Calculated properties

According to r2SCAN, tetragonal MnO2 (P42nm) (at 8 GPa) has a magnetization M of 0.00 μB per atom. At the PBEsol level, SiO2 (P6222) (-3% biaxial strain in the (0001) plane) shows a half-trace of the in-plane stress tensor (compression negative) of -4.169 GPa. At the PBE level, rhombohedral PtAgCu2 (R-3m) (-1.6% uniaxial strain along [0001]) shows a volume of 14.4 Å³/atom. According to PBEsol, rhombohedral Al2O3 (R3m) has an energy relative to the C2/m phase of 70.01 meV/atom. At the PBE level, monoclinic ordered MgCdPBr0.5Cl0.5 (C2) (+1.5% uniaxial strain along [010], other dimensions held) shows a calculated band gap of 1.72 eV. According to PW91, HgF2 (Fm-3m) has a lowest zone-centre optic mode frequency (negative when imaginary) of 175.4 cm⁻¹. At the PBE level, trigonal PbZnSSe (P3m1) shows a conduction-band effective mass of 0.78 m0. At the rSCAN level, an ultrathin sheet of PbCrTe3 shows a magnetization M of 0.58 μB per atom. At the HSE06 level, rhombohedral ordered ZnSe0.5Te0.5 (R3m) shows a calculated lowest direct bandgap of 1.580 eV. Experimentally, ZnSe0.5Te0.5 (alloy, F-43m) has a band gap of 2.3 eV. According to r2SCAN, GaAlB2N4 (Cm) has an a of 10.54 Å, a unit-cell parameter b of 2.835 Å, a unit cell dimension c of 5.016 Å, a theoretical density of 4.359 g cm⁻³, a mean nearest-neighbour (NN) spacing of 1.668 Å and a β (conventional cell) of 117.6 deg. According to MS2, monoclinic ordered Sn0.5Ge0.5Sb2Te4 (P2/m) has a calculated lowest direct bandgap of 0.149 eV. At the PET-OMAD-S (machine-learned potential) level, B2 RuAl (+1% uniaxial strain along [111]) (remark: without LO-TO splitting) shows an ω_max(Γ) of 319 cm⁻¹.